When an isolated system of one neutral helium atom and one neutral osmium atom (lowest electronic state found) is calculated with scalar-relativistic r2SCAN, the highest occupied molecular orbital energy at a separation of 0.8 Å is -6.25 eV, the highest occupied molecular orbital energy at a separation of 0.9 Å is -6.09 eV, the highest occupied molecular orbital energy at a separation of 1 Å is -5.94 eV, the highest occupied molecular orbital energy at a separation of 1.1 Å is -5.80 eV, the highest occupied molecular orbital energy at a separation of 1.2 Å is -5.69 eV and the highest occupied molecular orbital energy at a separation of 1.3 Å is -4.88 eV. When an isolated system of one neutral indium atom and one neutral thallium atom (lowest electronic state found) is calculated with scalar-relativistic r2SCAN, the highest occupied molecular orbital energy at a separation of 1.5 Å is -5.51 eV, the highest occupied molecular orbital energy at a separation of 1.6 Å is -5.26 eV, the highest occupied molecular orbital energy at a separation of 1.8 Å is -4.91 eV, the highest occupied molecular orbital energy at a separation of 2 Å is -4.64 eV, the highest occupied molecular orbital energy at a separation of 2.2 Å is -4.40 eV and the highest occupied molecular orbital energy at a separation of 2.4 Å is -4.20 eV. When an isolated pair of neutral Nb and Rh atoms (lowest electronic state found) is calculated with scalar-relativistic r2SCAN, the highest occupied molecular orbital energy at a separation of 0.3 Å is -4.94 eV, the highest occupied molecular orbital energy at a separation of 0.35 Å is -3.68 eV, the highest occupied molecular orbital energy at a separation of 0.4 Å is -2.34 eV, the highest occupied molecular orbital energy at a separation of 0.45 Å is -3.75 eV, the highest occupied molecular orbital energy at a separation of 0.5 Å is -3.89 eV and the highest occupied molecular orbital energy at a separation of 0.6 Å is -3.07 eV. We ran scalar-relativistic r2SCAN on an isolated system of one neutral potassium atom and one neutral rhodium atom (lowest electronic state found) and found that its highest occupied molecular orbital energy at a separation of 1.2 Å is -5.90 eV, its highest occupied molecular orbital energy at a separation of 1.3 Å is -5.61 eV, its highest occupied molecular orbital energy at a separation of 1.4 Å is -5.28 eV, its highest occupied molecular orbital energy at a separation of 1.5 Å is -4.55 eV, its highest occupied molecular orbital energy at a separation of 1.6 Å is -3.99 eV and its highest occupied molecular orbital energy at a separation of 1.8 Å is -3.18 eV. We ran scalar-relativistic r2SCAN on an isolated pair of neutral C and Hf atoms (lowest electronic state found) and found that its highest occupied molecular orbital energy at a separation of 1.1 Å is -3.81 eV, its highest occupied molecular orbital energy at a separation of 1.2 Å is -3.92 eV, its highest occupied molecular orbital energy at a separation of 1.3 Å is -4.25 eV, its highest occupied molecular orbital energy at a separation of 1.4 Å is -4.47 eV, its highest occupied molecular orbital energy at a separation of 1.5 Å is -4.67 eV and its highest occupied molecular orbital energy at a separation of 1.6 Å is -4.80 eV. When an isolated system of one neutral argon atom and one neutral lead atom (lowest electronic state found) is calculated with scalar-relativistic r2SCAN, the highest occupied molecular orbital energy at a separation of 2.2 Å is -3.76 eV, the highest occupied molecular orbital energy at a separation of 2.4 Å is -3.85 eV, the highest occupied molecular orbital energy at a separation of 2.6 Å is -3.93 eV, the highest occupied molecular orbital energy at a separation of 2.8 Å is -4.00 eV and the highest occupied molecular orbital energy at a separation of 3 Å is -4.06 eV. When an isolated system of one neutral zinc atom and one neutral platinum atom (lowest electronic state found) is calculated with scalar-relativistic r2SCAN, the highest occupied molecular orbital energy at a separation of 1.4 Å is -4.64 eV, the highest occupied molecular orbital energy at a separation of 1.5 Å is -4.74 eV, the highest occupied molecular orbital energy at a separation of 1.6 Å is -4.87 eV, the highest occupied molecular orbital energy at a separation of 1.8 Å is -4.85 eV, the highest occupied molecular orbital energy at a separation of 2 Å is -4.59 eV and the highest occupied molecular orbital energy at a separation of 2.2 Å is -4.63 eV. We ran scalar-relativistic r2SCAN on an isolated system of one neutral technetium atom and one neutral iridium atom (lowest electronic state found) and found that its highest occupied molecular orbital energy at a separation of 1.4 Å is -3.78 eV, its highest occupied molecular orbital energy at a separation of 1.5 Å is -3.85 eV, its highest occupied molecular orbital energy at a separation of 1.6 Å is -3.94 eV, its highest occupied molecular orbital energy at a separation of 1.8 Å is -4.13 eV and its highest occupied molecular orbital energy at a separation of 2 Å is -4.51 eV. We ran scalar-relativistic r2SCAN on an isolated system of one neutral chromium atom and one neutral rhodium atom (lowest electronic state found) and found that its highest occupied molecular orbital energy at a separation of 0.25 Å is -2.43 eV, its highest occupied molecular orbital energy at a separation of 0.3 Å is -4.10 eV, its highest occupied molecular orbital energy at a separation of 0.35 Å is -3.78 eV, its highest occupied molecular orbital energy at a separation of 0.4 Å is -3.52 eV, its highest occupied molecular orbital energy at a separation of 0.45 Å is -3.53 eV and its highest occupied molecular orbital energy at a separation of 0.5 Å is -3.38 eV. We ran scalar-relativistic r2SCAN on an isolated system of one neutral sodium atom and one neutral manganese atom (lowest electronic state found) and found that its highest occupied molecular orbital energy at a separation of 1.6 Å is -2.82 eV, its highest occupied molecular orbital energy at a separation of 1.8 Å is -2.66 eV, its highest occupied molecular orbital energy at a separation of 2 Å is -2.47 eV, its highest occupied molecular orbital energy at a separation of 2.2 Å is -2.29 eV, its highest occupied molecular orbital energy at a separation of 2.4 Å is -2.14 eV and its highest occupied molecular orbital energy at a separation of 2.6 Å is -2.98 eV. When an isolated system of one neutral cobalt atom and one neutral palladium atom (lowest electronic state found) is calculated with scalar-relativistic r2SCAN, the highest occupied molecular orbital energy at a separation of 1.3 Å is -4.11 eV, the highest occupied molecular orbital energy at a separation of 1.4 Å is -4.01 eV, the highest occupied molecular orbital energy at a separation of 1.5 Å is -3.84 eV, the highest occupied molecular orbital energy at a separation of 1.6 Å is -3.43 eV, the highest occupied molecular orbital energy at a separation of 1.8 Å is -3.96 eV and the highest occupied molecular orbital energy at a separation of 2 Å is -4.44 eV. When an isolated system of one neutral neon atom and one neutral arsenic atom (lowest electronic state found) is calculated with scalar-relativistic r2SCAN, the highest occupied molecular orbital energy at a separation of 1.6 Å is -4.11 eV, the highest occupied molecular orbital energy at a separation of 1.8 Å is -4.29 eV, the highest occupied molecular orbital energy at a separation of 2 Å is -4.65 eV, the highest occupied molecular orbital energy at a separation of 2.2 Å is -5.24 eV, the highest occupied molecular orbital energy at a separation of 2.4 Å is -5.65 eV and the highest occupied molecular orbital energy at a separation of 2.6 Å is -5.91 eV. We ran scalar-relativistic r2SCAN on an isolated system of one neutral nitrogen atom and one neutral silicon atom (lowest electronic state found) (remark: the basis may hold a barely bound electron too tightly) and found that its highest occupied molecular orbital energy at a separation of 0.15 Å is -0.66 eV. We ran scalar-relativistic r2SCAN on an isolated system of one neutral silicon atom and one neutral argon atom (lowest electronic state found) and found that its highest occupied molecular orbital energy at a separation of 1 Å is -3.11 eV, its highest occupied molecular orbital energy at a separation of 1.1 Å is -3.16 eV, its highest occupied molecular orbital energy at a separation of 1.2 Å is -3.28 eV, its highest occupied molecular orbital energy at a separation of 1.3 Å is -3.42 eV, its highest occupied molecular orbital energy at a separation of 1.4 Å is -3.57 eV and its highest occupied molecular orbital energy at a separation of 1.5 Å is -3.71 eV. When an isolated system of one neutral boron atom and one neutral selenium atom (lowest electronic state found) is calculated with scalar-relativistic r2SCAN, the highest occupied molecular orbital energy at a separation of 0.8 Å is -2.83 eV, the highest occupied molecular orbital energy at a separation of 0.9 Å is -3.91 eV, the highest occupied molecular orbital energy at a separation of 1 Å is -4.99 eV, the highest occupied molecular orbital energy at a separation of 1.1 Å is -5.76 eV, the highest occupied molecular orbital energy at a separation of 1.2 Å is -6.25 eV and the highest occupied molecular orbital energy at a separation of 1.3 Å is -6.61 eV. We ran scalar-relativistic r2SCAN on an isolated system of one neutral rubidium atom and one neutral thallium atom (lowest electronic state found) and found that its highest occupied molecular orbital energy at a separation of 0.35 Å is -4.90 eV, its highest occupied molecular orbital energy at a separation of 0.4 Å is -3.33 eV, its highest occupied molecular orbital energy at a separation of 0.45 Å is -2.47 eV, its highest occupied molecular orbital energy at a separation of 0.5 Å is -3.21 eV, its highest occupied molecular orbital energy at a separation of 0.6 Å is -2.98 eV and its highest occupied molecular orbital energy at a separation of 0.7 Å is -3.08 eV.